When Rh(PF3) adsorbed on the Rh(211) surface is calculated with rev-vdW-DF2 (remark: some starts fell apart, so it may be short-lived), the d_min(Rh_ads-Rh_surf) is 2.58 angstrom, the d(Rh–P) in the adsorbate is 2.15 angstrom and the d(F–P) in the adsorbate is 1.58 angstrom.